DFT results

1. TiNb (space group Cmmm): DFT-LDA computed electronic band gap 0.0 eV
2. Nb5Co (space group P2/m, No. 10): HSE12s (remark: doubtful: the cell isn't fully relaxed) computed electronic band gap 0.0 eV
3. In4LaY (space group F-43m, No. 216): HSE06 hybrid DFT computed electronic band gap 0.0 eV
4. 2H-WSe2 (space group P6_3/mmc, No. 194): r2SCAN+D3(BJ) computed electronic band gap 1.1 eV [experiment: band gap 1.2 eV (n-type)]